Compound	Symmetry	Functional	Remark	Result	experiment
intermetallic Mg$_{3}$Pd$_{4}$Zn$_{2}$	#164	r2SCAN	-	crystal density 7.637 g cm⁻³; average nearest-neighbour interatomic distance 2.646 Å; a-axis lattice constant 4.375 Å; length of lattice vector c 8.256 Å; ⟨d$_{NN}$⟩ (Zn site, 7-fold coordination) 2.676 Å	-
intermetallic TiTa$_{2}$Nb$_{3}$	#123	r2SCAN	-	crystal density 10.67 g cm⁻³; average nearest-neighbour interatomic distance 2.842 Å; a-axis lattice constant 3.300 Å; length of lattice vector c 9.838 Å; ⟨d$_{NN}$⟩ (Nb site, 8-fold coordination) 2.852 Å	-
LaNi$_{2}$B$_{2}$C	#139	r2SCAN	-	crystal density 6.897 g cm⁻³; average nearest-neighbour interatomic distance 1.897 Å; a-axis lattice constant 3.780 Å; length of lattice vector c 9.770 Å; ⟨d$_{NN}$⟩ (Ni site, 4-fold coordination) 2.116 Å	a = 3.793 Å (298 K)
intermetallic La$_{2}$IrPd	#38	r2SCAN	-	crystal density 9.736 g cm⁻³; average nearest-neighbour interatomic distance 2.978 Å; a-axis lattice constant 4.461 Å; lattice parameter b 3.991 Å; length of lattice vector c 11.04 Å; average distance from the Ir site to its first coordination shell 2.954 Å	-
LuYTl$_{2}$Te$_{3}$S	#6	r2SCAN	-	crystal density 6.971 g cm⁻³; average nearest-neighbour interatomic distance 2.998 Å; a-axis lattice constant 7.436 Å; lattice parameter b 4.305 Å; length of lattice vector c 8.486 Å; lattice angle β of the conventional cell 107.5 °	-
Mg$_{2}$Cd$_{3}$HgSe$_{6}$ (magnesium cadmium mercury selenide)	#156	r2SCAN	-	crystal density 5.222 g cm⁻³; average nearest-neighbour interatomic distance 2.618 Å; a-axis lattice constant 4.304 Å; length of lattice vector c 21.02 Å; ⟨d$_{NN}$⟩ (Se site, 4-fold coordination) 2.634 Å	-
Cs$_{2}$NaTa$_{3}$O$_{9}$ (cesium sodium tantalum oxide)	#164	HSE06	-	crystal density 8.148 g cm⁻³; average nearest-neighbour interatomic distance 2.185 Å; a-axis lattice constant 5.733 Å; length of lattice vector c 6.986 Å; ⟨d$_{NN}$⟩ (Cs site, 12-fold coordination) 2.877 Å	-
SrZnInGe$_{2}$ (strontium zinc indium germanide)	#44	r2SCAN	-	crystal density 5.961 g cm⁻³; average nearest-neighbour interatomic distance 2.715 Å; a-axis lattice constant 4.352 Å; lattice parameter b 4.962 Å; length of lattice vector c 10.65 Å; average distance from the Ge site to its first coordination shell 2.731 Å	-
Zr$_{2}$InN (zirconium indium nitride)	#160	r2SCAN	-	crystal density 7.387 g cm⁻³; average nearest-neighbour interatomic distance 2.483 Å; a-axis lattice constant 3.284 Å; length of lattice vector c 22.47 Å; ⟨d$_{NN}$⟩ (In site, 13-fold coordination) 3.251 Å	Zr2InN (hexagonal, P63/mmc): density 7.53 g/cm³ (X-ray density)
TiTaNbAl	F-43m	r2SCAN	-	crystal density 8.478 g cm⁻³; average nearest-neighbour interatomic distance 2.810 Å; a-axis lattice constant 6.489 Å; ⟨d$_{NN}$⟩ (Nb site, 8-fold coordination) 2.810 Å	-
Nb3CuAu2Zn6	Cmmm	r2SCAN	-	crystal density 10.22 g cm⁻³; average nearest-neighbour interatomic distance 2.700 Å; a-axis lattice constant 3.997 Å; lattice parameter b 12.13 Å; length of lattice vector c 7.559 Å; average distance from Cu to its 12 nearest neighbors 2.715 Å	-
Pd3Pt3Ag2	C2/m	r2SCAN	-	crystal density 15.01 g cm⁻³; average nearest-neighbour interatomic distance 2.771 Å; a-axis lattice constant 7.835 Å; lattice parameter b 8.026 Å; length of lattice vector c 5.543 Å; lattice angle β of the conventional cell 134.7 °	-
SrHOI	#186	r2SCAN	-	crystal density 4.216 g cm⁻³; average nearest-neighbour interatomic distance 1.895 Å; a-axis lattice constant 4.277 Å; length of lattice vector c 11.51 Å; ⟨d$_{NN}$⟩ (I site, 13-fold coordination) 3.513 Å	-
ZnAg$_{2}$SiS$_{4}$	#31	r2SCAN	-	crystal density 4.371 g cm⁻³; average nearest-neighbour interatomic distance 2.254 Å; a-axis lattice constant 7.321 Å; lattice parameter b 7.045 Å; length of lattice vector c 6.444 Å; ⟨d$_{NN}$⟩ (Ag site, 4-fold coordination) 2.554 Å	ZnAg2SiS4 (monoclinic, Pc): density 4.366 g/cm³ (calculated from X-ray cell)
intermetallic Sc$_{2}$Co$_{3}$Ir	#166	r2SCAN	doubtful: a missing or small moment may come from starting with too little spin, or none	crystal density 9.147 g cm⁻³; average nearest-neighbour interatomic distance 2.570 Å; a-axis lattice constant 4.830 Å; length of lattice vector c 12.37 Å; average distance from Co to its 6 nearest neighbors 2.440 Å	-
HfSi$_{3}$O$_{8}$	#12	r2SCAN	-	crystal density 6.108 g cm⁻³; average nearest-neighbour interatomic distance 1.805 Å; a-axis lattice constant 8.555 Å; lattice parameter b 5.719 Å; length of lattice vector c 4.346 Å; lattice angle β of the conventional cell 92.37 °	-